Relaxed structures from a DFT study of these cases:
- the reaction Cu(SMe2)* + SMe2(g) → Cu(SMe2)2* at a top Cu atom (originally bonded to 4 Cl) on CuCl2(001)
- the reaction Cu(SMe2)2* + 2 Cl* → Cu vacancy + CuCl2(SMe2)2(g) at a top Cu atom (originally bonded to 4 Cl) on CuCl2(001)
- the reaction Cu* + 2 Cl* → Cu vacancy + CuCl2(g) at a top Cu atom (originally bonded to 4 Cl) on CuCl2(001)
- the reaction Cu* + 2 Cl* + 2 SMe2(g) → Cu vacancy + CuCl2(SMe2)2(g) at a top Cu atom (originally bonded to 4 Cl) on CuCl2(001)
- the etch reaction CuCl2(s) + 2 SMe2(g) → CuCl2(SMe2)2(g) of bulk CuCl2 (C2/m)
- a top Cu atom (originally bonded to 4 Cl) carrying 1 SMe2 on CuCl2(001)
- a top Cu atom (originally bonded to 4 Cl) carrying 2 SMe2 on CuCl2(001)

They can include metastable forms and reference structures, such as a clean host or a free molecule. Learned potentials proposed many of the starting structures, and made any amorphous part.

A slab (C4Cl60Cu30H12S2, net moment 30 μB), relaxed in r2SCAN+rVV10 with the first 30 atoms held:
108
Lattice="13.0369 0 0 -2.5868 12.7777 0 0 0 27.5" pbc="T T F"
Cl 9.778 0.508 6
Cl 6.129 1.36 6
Cl 2.48 2.212 6.001
Cl 11.868 3.064 6
Cl 8.219 3.916 6
Cl 4.57 4.767 6.001
Cl 0.921 5.619 6
Cl 10.309 6.471 6
Cl 6.66 7.323 6.001
Cl 3.011 8.175 6
Cl -0.638 9.027 6
Cl 8.75 9.879 6
Cl 5.101 10.73 6
Cl 1.452 11.582 6
Cl -2.197 12.434 6.001
Cu 4.473 0.582 7.36
Cu 0.824 1.434 7.36
Cu 10.212 2.286 7.36
Cu 6.563 3.138 7.36
Cu 2.914 3.989 7.36
Cu -0.735 4.841 7.36
Cu 8.653 5.693 7.36
Cu 5.004 6.545 7.36
Cu 1.355 7.397 7.36
Cu 10.743 8.249 7.36
Cu 7.094 9.1 7.36
Cu 3.445 9.952 7.36
Cu -0.204 10.804 7.36
Cu 9.184 11.656 7.36
Cu 5.535 12.508 7.36
Cl 12.203 0.66 8.718
Cl 8.556 1.508 8.718
Cl 4.904 2.36 8.718
Cl 1.257 3.211 8.72
Cl 10.645 4.064 8.721
Cl 6.993 4.915 8.717
Cl 3.345 5.767 8.717
Cl -0.297 6.616 8.723
Cl 9.09 7.469 8.714
Cl 5.445 8.317 8.723
Cl 1.791 9.172 8.722
Cl -1.859 10.026 8.719
Cl 7.521 10.889 8.708
Cl 3.88 11.728 8.72
Cl 0.228 12.582 8.719
Cl 7.687 8.807 11.645
Cl 4.86 0.23 11.709
Cl 1.218 1.129 11.749
Cl 6.975 2.757 11.701
Cl 8.912 5.469 11.73
Cl 0.201 10.475 11.74
Cl 9.633 11.368 11.717
Cl 10.564 2.003 11.752
Cl 3.281 3.678 11.781
Cl -0.403 4.545 11.776
Cl 5.36 6.174 11.834
Cl 1.764 7.033 11.821
Cl 11.199 7.902 11.755
Cl 3.822 9.602 11.791
Cl 5.938 12.162 11.758
Cu 7.04 4.806 12.799
Cu 9.239 7.416 12.873
Cu 5.249 2.048 13
Cu 7.951 10.517 13.021
Cu 12.583 0.348 13.086
Cu 8.9 1.213 13.082
Cu 1.615 2.905 13.11
Cu 10.984 3.768 13.132
Cu 0.04 6.317 13.139
Cu -1.46 9.716 13.076
Cu 4.282 11.367 13.103
Cu 0.603 12.271 13.062
Cu 3.73 5.475 13.185
Cu 2.24 8.79 13.175
Cl 3.659 1.25 14.44
Cl 5.701 3.822 14.362
Cl 9.92 8.95 14.444
Cl 6.285 9.784 14.428
Cl 8.34 12.308 14.426
Cl 7.274 0.394 14.458
Cl -0.044 2.109 14.47
Cl 9.335 2.973 14.48
Cl 2.04 4.642 14.503
Cl 11.421 5.529 14.503
Cl 7.716 6.541 14.458
Cl 0.531 8.069 14.523
Cl 2.623 10.613 14.506
Cl -1.017 11.48 14.459
Cl 4.071 7.11 14.776
Cu 6.195 7.839 15.654
H 4.485 11.017 16.346
H 7.812 4.665 16.375
H 9.023 6.941 16.936
H 3.143 8.859 16.857
H 6.145 11.318 16.901
H 6.222 4.23 17.048
C 7.154 4.756 17.237
C 5.182 10.892 17.17
S 5.431 9.148 17.519
S 6.751 6.477 17.56
C 3.728 8.609 17.74
C 8.411 7.132 17.818
H 3.74 7.529 17.876
H 8.322 8.203 17.987
H 7.633 4.358 18.132
H 4.799 11.358 18.078
H 3.327 9.095 18.629
H 8.842 6.655 18.697

A slab (C4Cl60Cu30H12S2, net moment 30 μB), relaxed in r2SCAN+rVV10 with the first 30 atoms held:
108
Lattice="13.0369 0 0 -2.5868 12.7777 0 0 0 27.5" pbc="T T F"
Cl 9.778 0.508 6
Cl 6.129 1.36 6
Cl 2.48 2.212 6.001
Cl 11.868 3.064 6
Cl 8.219 3.916 6
Cl 4.57 4.767 6.001
Cl 0.921 5.619 6
Cl 10.309 6.471 6
Cl 6.66 7.323 6.001
Cl 3.011 8.175 6
Cl -0.638 9.027 6
Cl 8.75 9.879 6
Cl 5.101 10.73 6
Cl 1.452 11.582 6
Cl -2.197 12.434 6.001
Cu 4.473 0.582 7.36
Cu 0.824 1.434 7.36
Cu 10.212 2.286 7.36
Cu 6.563 3.138 7.36
Cu 2.914 3.989 7.36
Cu -0.735 4.841 7.36
Cu 8.653 5.693 7.36
Cu 5.004 6.545 7.36
Cu 1.355 7.397 7.36
Cu 10.743 8.249 7.36
Cu 7.094 9.1 7.36
Cu 3.445 9.952 7.36
Cu -0.204 10.804 7.36
Cu 9.184 11.656 7.36
Cu 5.535 12.508 7.36
Cl 12.205 0.656 8.721
Cl 8.559 1.505 8.721
Cl 4.906 2.36 8.718
Cl 1.254 3.212 8.718
Cl 10.647 4.063 8.722
Cl 7.001 4.911 8.715
Cl 3.339 5.77 8.711
Cl -0.3 6.617 8.72
Cl 9.089 7.471 8.719
Cl 5.445 8.316 8.724
Cl 1.788 9.175 8.717
Cl -1.86 10.028 8.719
Cl 7.529 10.879 8.719
Cl 3.879 11.732 8.718
Cl 0.228 12.584 8.718
Cl 4.854 0.26 11.72
Cl 1.192 1.105 11.744
Cl 3.285 3.615 11.708
Cl 5.457 6.011 11.671
Cl 11.195 7.896 11.729
Cl 3.786 9.698 11.73
Cl 0.199 10.489 11.713
Cl 10.59 1.996 11.774
Cl 6.995 2.765 11.753
Cl -0.376 4.539 11.759
Cl 8.958 5.447 11.766
Cl 1.769 7.066 11.754
Cl 9.575 11.337 11.783
Cl 5.951 12.187 11.785
Cl 7.59 8.773 11.86
Cu 7.138 4.765 12.928
Cu 9.255 7.368 12.914
Cu 3.789 5.446 12.998
Cu -1.474 9.725 13.027
Cu 12.579 0.343 13.118
Cu 8.899 1.241 13.105
Cu 5.285 2.031 13.063
Cu 1.636 2.896 13.076
Cu 11.011 3.772 13.131
Cu 0.061 6.335 13.09
Cu 2.206 8.86 13.095
Cu 7.869 10.559 13.135
Cu 4.281 11.4 13.124
Cu 0.617 12.265 13.072
Cl 5.711 3.805 14.435
Cl 2.118 4.693 14.411
Cl 4.161 7.28 14.37
Cl 9.975 8.911 14.425
Cl -1.019 11.467 14.444
Cl 7.259 0.433 14.48
Cl 3.639 1.256 14.45
Cl 0.005 2.126 14.474
Cl 9.38 2.982 14.502
Cl 11.479 5.534 14.492
Cl 0.572 8.068 14.49
Cl 2.595 10.642 14.487
Cl 8.363 12.331 14.505
Cl 7.734 6.388 14.568
Cl 6.12 9.979 14.568
Cu 6.06 7.842 15.549
H 3.839 5.347 16.367
H 2.879 7.745 16.635
S 7.796 8.781 16.839
H 5.311 4.772 17.187
H 8.973 6.788 17.249
C 4.435 5.411 17.276
S 5.018 7.095 17.516
C 3.454 7.992 17.526
H 3.683 9.057 17.524
H 6.435 10.589 17.47
C 8.483 7.506 17.904
C 6.971 9.832 18.041
H 3.848 5.124 18.148
H 2.909 7.729 18.432
H 7.704 7.019 18.49
H 9.222 7.965 18.561
H 6.287 9.257 18.666
H 7.729 10.312 18.66

A slab (C4Cl60Cu30H12S2, net moment 2 μB), relaxed in r2SCAN+rVV10 with the first 30 atoms held:
108
Lattice="13.0369 0 0 -2.5868 12.7777 0 0 0 27.5" pbc="T T F"
Cl 9.778 0.508 6
Cl 6.129 1.36 6
Cl 2.48 2.212 6.001
Cl 11.868 3.064 6
Cl 8.219 3.916 6
Cl 4.57 4.767 6.001
Cl 0.921 5.619 6
Cl 10.309 6.471 6
Cl 6.66 7.323 6.001
Cl 3.011 8.175 6
Cl -0.638 9.027 6
Cl 8.75 9.879 6
Cl 5.101 10.73 6
Cl 1.452 11.582 6
Cl -2.197 12.434 6.001
Cu 4.473 0.582 7.36
Cu 0.824 1.434 7.36
Cu 10.212 2.286 7.36
Cu 6.563 3.138 7.36
Cu 2.914 3.989 7.36
Cu -0.735 4.841 7.36
Cu 8.653 5.693 7.36
Cu 5.004 6.545 7.36
Cu 1.355 7.397 7.36
Cu 10.743 8.249 7.36
Cu 7.094 9.1 7.36
Cu 3.445 9.952 7.36
Cu -0.204 10.804 7.36
Cu 9.184 11.656 7.36
Cu 5.535 12.508 7.36
Cl 12.209 0.659 8.72
Cl 8.562 1.502 8.723
Cl 4.912 2.361 8.717
Cl 1.257 3.21 8.719
Cl 10.65 4.06 8.721
Cl 7.004 4.911 8.712
Cl 3.34 5.768 8.709
Cl -0.3 6.616 8.72
Cl 9.092 7.469 8.717
Cl 5.445 8.318 8.722
Cl 1.787 9.171 8.717
Cl -1.861 10.03 8.717
Cl 7.528 10.874 8.72
Cl 3.884 11.734 8.72
Cl 0.229 12.577 8.719
Cl 5.488 5.945 11.63
Cl 4.904 0.214 11.724
Cl 1.233 1.058 11.748
Cl 3.322 3.554 11.69
Cl -0.335 4.505 11.748
Cl 1.803 7.039 11.747
Cl 11.21 7.879 11.721
Cl 3.855 9.645 11.738
Cl 0.241 10.452 11.717
Cl 10.63 1.958 11.776
Cl 7.03 2.729 11.751
Cl 9.007 5.401 11.758
Cl 9.611 11.305 11.787
Cl 6.002 12.152 11.795
Cl 7.604 8.747 11.875
Cu 7.185 4.722 12.928
Cu 9.293 7.326 12.915
Cu 3.819 5.391 12.954
Cu -1.44 9.688 13.031
Cu 12.619 0.304 13.122
Cu 8.947 1.201 13.11
Cu 5.336 1.981 13.072
Cu 1.681 2.861 13.069
Cu 11.057 3.744 13.125
Cu 0.1 6.29 13.082
Cu 2.251 8.834 13.084
Cu 4.337 11.353 13.131
Cu 0.655 12.234 13.068
Cu 7.928 10.516 13.161
Cl 4.274 7.193 14.324
Cl 5.759 3.752 14.444
Cl 2.172 4.665 14.391
Cl 10.008 8.89 14.428
Cl -0.968 11.428 14.45
Cl 7.317 0.39 14.486
Cl 3.691 1.207 14.453
Cl 0.057 2.093 14.473
Cl 9.427 2.947 14.5
Cl 11.524 5.501 14.486
Cl 7.755 6.353 14.525
Cl 0.612 8.033 14.474
Cl 2.66 10.584 14.496
Cl 8.417 12.305 14.516
Cl 6.216 9.941 14.651
Cu 6.049 7.822 15.604
H 3.977 5.283 16.372
H 2.71 7.506 16.459
S 7.866 8.477 16.906
H 3.309 8.989 17.231
H 5.44 4.921 17.318
C 4.49 5.452 17.317
C 3.198 7.911 17.343
H 8.596 6.297 17.412
H 6.879 10.539 17.446
S 4.848 7.205 17.511
C 8.262 7.129 18.029
C 7.218 9.7 18.052
H 3.877 5.126 18.156
H 2.633 7.683 18.246
H 7.391 6.844 18.621
H 6.395 9.29 18.638
H 9.073 7.447 18.684
H 8.026 10.023 18.708

A slab (C4Cl60Cu30H12S2, net moment 30 μB), relaxed in r2SCAN+rVV10 with the first 30 atoms held:
108
Lattice="13.0369 0 0 -2.5868 12.7777 0 0 0 27.5" pbc="T T F"
Cl 9.778 0.508 6
Cl 6.129 1.36 6
Cl 2.48 2.212 6.001
Cl 11.868 3.064 6
Cl 8.219 3.916 6
Cl 4.57 4.767 6.001
Cl 0.921 5.619 6
Cl 10.309 6.471 6
Cl 6.66 7.323 6.001
Cl 3.011 8.175 6
Cl -0.638 9.027 6
Cl 8.75 9.879 6
Cl 5.101 10.73 6
Cl 1.452 11.582 6
Cl -2.197 12.434 6.001
Cu 4.473 0.582 7.36
Cu 0.824 1.434 7.36
Cu 10.212 2.286 7.36
Cu 6.563 3.138 7.36
Cu 2.914 3.989 7.36
Cu -0.735 4.841 7.36
Cu 8.653 5.693 7.36
Cu 5.004 6.545 7.36
Cu 1.355 7.397 7.36
Cu 10.743 8.249 7.36
Cu 7.094 9.1 7.36
Cu 3.445 9.952 7.36
Cu -0.204 10.804 7.36
Cu 9.184 11.656 7.36
Cu 5.535 12.508 7.36
Cl 12.205 0.656 8.721
Cl 8.56 1.505 8.722
Cl 4.907 2.359 8.718
Cl 1.254 3.212 8.718
Cl 10.647 4.062 8.722
Cl 7.002 4.911 8.715
Cl 3.338 5.771 8.71
Cl -0.301 6.618 8.719
Cl 9.088 7.472 8.719
Cl 5.445 8.316 8.724
Cl 1.787 9.176 8.717
Cl -1.86 10.028 8.719
Cl 7.529 10.879 8.719
Cl 3.88 11.731 8.718
Cl 0.228 12.584 8.718
Cl 4.85 0.266 11.728
Cl 1.181 1.109 11.747
Cl 3.275 3.614 11.702
Cl 5.454 6.001 11.652
Cl 1.758 7.079 11.748
Cl 11.187 7.908 11.729
Cl 3.783 9.712 11.732
Cl 0.189 10.502 11.717
Cl 10.577 2.004 11.781
Cl 6.988 2.771 11.765
Cl -0.384 4.547 11.757
Cl 8.946 5.462 11.771
Cl 9.558 11.345 11.79
Cl 5.947 12.196 11.803
Cl 7.564 8.783 11.875
Cu 7.126 4.773 12.935
Cu 9.241 7.387 12.911
Cu 3.784 5.447 12.98
Cu -1.49 9.739 13.027
Cu 12.571 0.351 13.124
Cu 8.893 1.251 13.118
Cu 5.278 2.037 13.073
Cu 1.627 2.903 13.074
Cu 11.003 3.784 13.133
Cu 0.049 6.345 13.083
Cu 2.2 8.871 13.092
Cu 4.279 11.404 13.138
Cu 0.605 12.277 13.075
Cu 7.865 10.563 13.158
Cl 4.162 7.294 14.328
Cl 5.696 3.813 14.445
Cl 2.114 4.705 14.402
Cl 9.951 8.929 14.423
Cl -1.029 11.476 14.449
Cl 7.255 0.441 14.494
Cl 3.628 1.264 14.456
Cl -0.004 2.14 14.476
Cl 9.372 2.996 14.509
Cl 11.469 5.548 14.489
Cl 0.558 8.079 14.482
Cl 2.593 10.645 14.495
Cl 8.36 12.346 14.517
Cl 7.707 6.392 14.573
Cl 6.141 9.987 14.619
Cu 6.022 7.831 15.566
H 3.855 5.329 16.358
H 2.727 7.649 16.51
S 7.786 8.635 16.893
H 5.298 4.867 17.295
C 4.386 5.462 17.3
H 3.438 9.07 17.304
H 8.66 6.507 17.39
C 3.259 7.999 17.393
H 6.658 10.621 17.439
S 4.863 7.183 17.503
C 8.276 7.315 18.011
C 7.047 9.803 18.042
H 3.757 5.174 18.142
H 2.7 7.784 18.302
H 7.428 6.972 18.604
H 6.251 9.333 18.619
H 9.068 7.683 18.663
H 7.826 10.175 18.707

A molecule (C4Cl2CuH12S2, net moment 1 μB), relaxed in r2SCAN+rVV10:
21
C4Cl2CuH12S2
Cu 0.044 0.006 0.031
Cl -0.559 -2.075 0.377
Cl -0.308 1.925 -0.973
S -0.785 0.598 2.12
C -2.543 0.512 1.732
C -0.616 2.376 2.347
H -2.756 -0.526 1.489
H -2.755 1.151 0.875
H -3.116 0.825 2.603
H 0.434 2.578 2.551
H -1.219 2.68 3.202
H -0.916 2.893 1.439
S 1.821 -0.423 -1.403
C 0.869 -0.794 -2.888
C 2.484 -2.06 -1.057
H 0.155 -1.587 -2.671
H 1.552 -1.09 -3.683
H 0.346 0.121 -3.157
H 3.058 -1.989 -0.135
H 1.668 -2.768 -0.922
H 3.14 -2.355 -1.875

A molecule (C4Cl2CuH12S2, net moment 1 μB), relaxed in r2SCAN+rVV10:
21
C4Cl2CuH12S2
Cu -1.051 0.336 -0.156
Cl -0.786 1.568 -1.959
Cl -1.959 -0.694 1.558
S -0.404 2.147 1.187
C 1.126 2.804 0.499
C 0.217 1.512 2.754
H 1.886 2.026 0.445
H 1.469 3.626 1.126
H 0.892 3.156 -0.501
H -0.619 1.027 3.25
H 1.009 0.784 2.586
H 0.584 2.347 3.349
S -1.208 -1.601 -1.469
C 0.136 -1.563 -2.668
C -0.684 -3.005 -0.47
H -0.032 -0.697 -3.301
H 1.096 -1.465 -2.163
H 0.108 -2.48 -3.256
H -1.396 -3.093 0.345
H -0.695 -3.9 -1.09
H 0.312 -2.835 -0.064
